Calculated properties

Si–C bond cleavage by HF in the low-k organosilicate cluster model Si(OSiH3)(OH)2-CH3 in aqueous solution, 3 additional explicit water molecules, 1 M etchant, associative mechanism; DLPNO-CCSD(T)/CBS//B3LYP-D4 plus ωB97M-V/SMD solvation (remark: this method missed its lab check; the change with temperature is unreliable); log10 of the Eyring rate per bond in s⁻¹ (80 °C, 1 mol/L of etchant) -14.2